- Lu3Ni5O12 (space group Ia-3d): r2SCAN+U bulk over shear modulus 2.47, longitudinal sound speed 5.92 km/s, transverse sound speed 3.03 km/s, mean sound speed 3.40 km/s, Debye temperature 455 K, minimum lattice thermal conductivity 1.3 W/(m K)
- CaHfO3 (space group P4mm): r²SCAN bulk modulus 142 GPa
- FrReO4 (space group I41/a, tetragonal): r²SCAN energy above hull 0.0 meV/atom, density 5.79 g/cm³, formation energy with spin-orbit coupling -2.012 eV/atom
- LiCe2N3 (space group Immm, orthorhombic): r2SCAN shifted to the HSE06 gap refractive index at long wavelengths 2.84, electronic permittivity 8.07, refractive index at 589 nm 3.20, birefringence at long wavelengths 0.093, birefringence at 589 nm 0.129, onset of direct absorption at 1 per μm 2.50 eV
- Sr17Ca12 (space group I-43m, cubic): r²SCAN nearest neighbours (Ca–Ca) 3.75 Å, nearest neighbours (Sr–Ca) 3.98 Å, nearest neighbours (Sr–Sr) 4.07 Å
- Zr2Pt3Al5 (space group Cmc21, orthorhombic): r²SCAN states at the Fermi level 0.37 per eV per atom
- chromatite (calcium chromate): r2SCAN shifted to the HSE06 gap onset of direct absorption at 1 per μm 3.91 eV, calculated onset above band gap 0.21 eV, onset of direct absorption at 10 per μm 4.25 eV, direct absorption at 589 nm 0.00 per μm, efficiency of an ideal solar cell 0.5 μm thick by direct absorption 0.1 %
- CsNb3SBr7 (space group P21/c): r2SCAN+rVV10 mean Bader basin volume (Cs) 36.4 Å³, mean Bader basin volume (Nb) 14.0 Å³, mean Bader basin volume (S) 20.0 Å³, mean Bader basin volume (Br) 32.5 Å³
- Sr3Ga2O5Cl2 (space group P212121, orthorhombic): r²SCAN hole mass (along c) 11 m_e, hole mass (along a) 15 m_e, hole mass (along b) 18 m_e
- GaNpO4(OH)2 (space group P-1): r²SCAN hole mass (at 17° from [10−1]) 1.2 m_e, hole mass (at 19° from [111]) 2.5 m_e, hole mass (at 15° from the normal to the ac plane) 3.8 m_e
- TiFe4Sn (space group F-43m, cubic): HSE06 calculated band gap 0.0 eV
- Sr3Au3Ga8 (space group C2/m): r²SCAN width of hyperbolic range 0.00 eV, mean interband ε2 from 800 to 2500 nm 55
- SrLa3Cr4O12 (space group Cm, monoclinic): r2SCAN+U log moment slope with log volume 0.35, hydrostatic bulk modulus 192 GPa
- Sr6In2Ga (space group Fmmm, orthorhombic): r²SCAN electrons per atom (filled shells, Ga 4p) 3.0, band centre from the Fermi level (filled shells, Ga 4p) -1.08 eV
- La2Pr2O4Se3 (space group Amm2, orthorhombic): r²SCAN nearest neighbours (La–O) 2.34 Å, nearest neighbours (Pr–O) 2.40 Å, nearest neighbours (Se–Se) 2.48 Å
- dicobalt germanide (space group P4/nmm, tetragonal): HSE06 calculated band gap 0.0 eV; vs measured: Co2Ge (hexagonal, P63/mmc): band gap 0 eV (metallic, no gap)